tetragonal Na₂ZnSiTe₄ in I4̄2m / r²SCAN+rVV10 shifted to the HSE06 gap / ordinary-ray index of refraction at a wavelength of 589 nm: 3.04 / refractive index at 589 nm for light polarized along c: 3.48
C6H6O4 in P21/m / r²SCAN+rVV10 shifted to the HSE06 gap / real part of the refractive index for E ∥ b at 589 nm: 1.53 / refractive index at 38° from [001] at a wavelength of 589 nm: 1.66 / refractive index at 589 nm in a direction 40° from the a axis: 1.79
K2MoO3S in C2/m / r²SCAN shifted to the HSE06 gap / real part of the refractive index for E ∥ b at 589 nm: 1.89 / refractive index at 22° from [001] at a wavelength of 589 nm: 1.89 / refractive index at 589 nm in a direction 41° from the a axis: 2.12
tetragonal KPdPSe₄ in I4/mcm / r²SCAN+rVV10 shifted to the HSE06 gap / ordinary-ray index of refraction at a wavelength of 589 nm: 2.30 / refractive index at 589 nm for light polarized along c: 3.05
tetragonal Li₂SrCeF₈ in I4̄ / r²SCAN shifted to the HSE06 gap / ordinary-ray index of refraction at a wavelength of 589 nm: 1.57 / refractive index at 589 nm for light polarized along c: 1.60
orthorhombic FrNiGaF₆ in Imma / r²SCAN+U shifted to the HSE06 gap / RI at 589 nm (along a): 1.55 / real part of the refractive index for E ∥ b at 589 nm: 1.53 / refractive index at 589 nm for light polarized along c: 1.54
monoclinic Cs₃LiFeO₄ in Cc / r²SCAN+U shifted to the HSE06 gap / real part of the refractive index for E ∥ b at 589 nm: 1.87 / refractive index at 14° from [001] at a wavelength of 589 nm: 1.93 / refractive index at 589 nm in a direction 31° from the a axis: 2.03
monoclinic BaLa₂TeO₇ in P2₁/c / r²SCAN shifted to the HSE06 gap / refractive index at 589 nm in a direction 4° from the a axis: 1.99 / real part of the refractive index for E ∥ b at 589 nm: 2.01 / n(589 nm) nearly ⊥ ab: 2.02
orthorhombic Cs₄Au₂BiSb in Amm2 / r²SCAN+rVV10 shifted to the HSE06 gap / RI at 589 nm (along a): 4.19 / real part of the refractive index for E ∥ b at 589 nm: 2.64 / refractive index at 589 nm for light polarized along c: 4.02
rhombohedral Mg₂GaSbO₆ in R3 / r²SCAN shifted to the HSE06 gap / ordinary-ray index of refraction at a wavelength of 589 nm: 1.89 / refractive index at 589 nm for light polarized along c: 1.88
orthorhombic MgZnSe₂ in Pna2₁ / r²SCAN+rVV10 shifted to the HSE06 gap / RI at 589 nm (along a): 2.37 / real part of the refractive index for E ∥ b at 589 nm: 2.37 / refractive index at 589 nm for light polarized along c: 2.39
C15H15N3O5Zn in P-1 / r²SCAN+rVV10 shifted to the HSE06 gap / refractive index at 589 nm in a direction 31° from the a axis: 1.58 / refractive index at 589 nm for light polarized at 45° to b: 1.85 / refractive index at 55° from [001] at a wavelength of 589 nm: 1.96
triclinic C₁₅H₁₂N₆OPbS₂ in P1̄ / r²SCAN+rVV10 shifted to the HSE06 gap / refractive index at 589 nm for light polarized at 38° to b: 1.81 / refractive index at 589 nm in a direction 22° from the a axis: 1.99 / refractive index at 33° from [001] at a wavelength of 589 nm: 2.13
trigonal MgSnTeO₆ in P321 / r²SCAN shifted to the HSE06 gap / ordinary-ray index of refraction at a wavelength of 589 nm: 1.91 / refractive index at 589 nm for light polarized along c: 1.86
trigonal HgScNpO₆ in P312 / r²SCAN shifted to the HSE06 gap+SOC / ordinary-ray index of refraction at a wavelength of 589 nm: 2.49 / refractive index at 589 nm for light polarized along c: 2.26
rhombohedral TlCu₂AsCl₆ in R3̄ / r²SCAN+rVV10 shifted to the HSE06 gap / ordinary-ray index of refraction at a wavelength of 589 nm: 2.42 / refractive index at 589 nm for light polarized along c: 2.15
Ra2PoO in P4/nmm / r²SCAN shifted to the HSE06 gap+SOC / ordinary-ray index of refraction at a wavelength of 589 nm: 2.78 / refractive index at 589 nm for light polarized along c: 2.56
triclinic MgMnSiO₅ in P1̄ / r²SCAN+U shifted to the HSE06 gap / refractive index at 589 nm for light polarized at 28° to b: 2.09 / refractive index at 589 nm in a direction 11° from the a axis: 2.14 / refractive index at 11° from [001] at a wavelength of 589 nm: 2.26
Cs2PaS3 in C2/m / r²SCAN+rVV10 shifted to the HSE06 gap / refractive index n for 589 nm light polarised normal to (001): 2.09 / real part of the refractive index for E ∥ b at 589 nm: 2.13 / RI at 589 nm (along a): 2.13
orthorhombic GdTaO₄ in Cmc2₁ / r²SCAN shifted to the HSE06 gap / RI at 589 nm (along a): 2.14 / real part of the refractive index for E ∥ b at 589 nm: 2.13 / refractive index at 589 nm for light polarized along c: 2.10
orthorhombic BaGdAgSeS₂ in Cmcm / r²SCAN+rVV10 shifted to the HSE06 gap / RI at 589 nm (along a): 2.68 / real part of the refractive index for E ∥ b at 589 nm: 2.60 / refractive index at 589 nm for light polarized along c: 2.66
trigonal ZnS₂O₆Cl₂ in P3̄ / r²SCAN+rVV10 shifted to the HSE06 gap / ordinary-ray index of refraction at a wavelength of 589 nm: 1.58 / refractive index at 589 nm for light polarized along c: 1.71
tetragonal Na₂USiO₆ in I4₁/acd / r²SCAN shifted to the HSE06 gap / ordinary-ray index of refraction at a wavelength of 589 nm: 1.80 / refractive index at 589 nm for light polarized along c: 1.76
orthorhombic V₂O₃ in Pbca / r²SCAN+U shifted to the HSE06 gap / RI at 589 nm (along a): 3.09 / real part of the refractive index for E ∥ b at 589 nm: 2.99 / refractive index at 589 nm for light polarized along c: 2.73